Computed values

NiLaPoO₆ (No. 5); r2SCAN+U; local magnetic moment on Ni: 0.98 μB
intermetallic CaMg₂Au₂Al₂ (No. 166); r2SCAN; bulk modulus B0: 64 GPa
Sr2CuAu4Ge3 (P-4m2); r2SCAN; average volume per atom: 21 Å^3/atom
copper diselenide (No. 194); r2SCAN; real permittivity ε′ at 633 nm: 3.3; imaginary part of the dielectric constant at a wavelength of 633 nm: 16
titanium bismuth nitride Ti₆BiN (No. 166); r2SCAN; avg. Bader vol. (Ti): 14.9 Å^3; avg. Bader vol. (Bi): 29.3 Å^3; avg. Bader vol. (N): 12.3 Å^3
Y2Fe5Ni3B2 (P6mm); r2SCAN; shortest Ni–B distance: 2.05 Å; shortest Fe–B distance: 2.09 Å; shortest Fe–Ni distance: 2.47 Å; shortest Y–Ni distance: 2.87 Å; shortest Y–Fe distance: 2.94 Å
AcAmB12 (P4/mmm); r2SCAN; Drude plasma frequency: 3.35 eV; RMS Fermi velocity: 7.08 ×10⁵ m/s; ρ·λ: 32.1 ×10⁻¹⁶ Ω m²; ωp,min: 3.02 eV; highest plasma frequency ωp in any direction: 3.51 eV; best-axis ρλ: 29.6 ×10⁻¹⁶ Ω m²
palladium aluminum selenide Pd₈AlSe₂ (No. 12); r2SCAN; Bader partial charge averaged over Pd sites: -0.21 e; Bader partial charge averaged over Al sites: 1.97 e; Bader partial charge averaged over Se sites: -0.14 e
intermetallic La₆Au₅In (No. 71); r2SCAN; number of 5d electrons per lanthanum atom in filled states: 2.2; lanthanum 5d band centre (filled states only, Fermi level at zero): -2.33 eV; number of 4f electrons per lanthanum atom in filled states: 0.2; lanthanum 4f band centre (filled states only, Fermi level at zero): -1.89 eV; number of 5d electrons per gold atom in filled states: 9.6; gold 5d band centre (filled states only, Fermi level at zero): -4.86 eV
magnesium bismuth bromide Mg₂BiBr (No. 63); r2SCAN+rVV10 shifted to the HSE06 gap; long-wavelength refractive index: 2.60; high-frequency dielectric constant ε∞: 6.77; index of refraction at 589 nm: 3.04; long-wavelength refractive-index anisotropy: 0.502; optical birefringence at 589 nm: 0.964; absorption threshold for vertical transitions at α = 1 μm⁻¹: 1.80 eV
Sr₂MnCmO₆ (No. 14); r2SCAN+U; local magnetic moment on Mn: 2.84 μB; magnetic moment per Cm site: 5.58 μB
intermetallic NpAl₃ (No. 221); r2SCAN; avg. Bader vol. (Np): 23.1 Å^3; avg. Bader vol. (Al): 18.2 Å^3
BaSrS₂O₈ (No. 164); r2SCAN; me* (DOS): 0.69 m₀; conduction-band effective DOS at 300 K: 1.4e+19 per cm³; CB1–CB2 separation: 1.30 eV; effective mass (holes): 3.2 m₀; density of states effective mass of holes: 5.6 m₀; effective density of states in the valence band at 300 K: 3.3e+20 per cm³
intermetallic TiCoAl (No. 194); r2SCAN; modulus of the cobalt nuclear quadrupole coupling e²Qq/h: 10.7 MHz; highest pure quadrupole resonance frequency of cobalt: 2.30 MHz
Ca2Ni4RhGe3 (P-4m2); r2SCAN; volume magnetization μ0M: 0.044 T; spin polarization at the Fermi level: -2 %
Ba3Sr7Ca2 (Cmmm); r2SCAN; PDOS(EF) of barium 5d orbitals per eV per atom of Ba: 0.90; PDOS(EF) of strontium 4d orbitals per eV per atom of Sr: 0.64; PDOS(EF) of calcium 3d orbitals per eV per atom of Ca: 0.52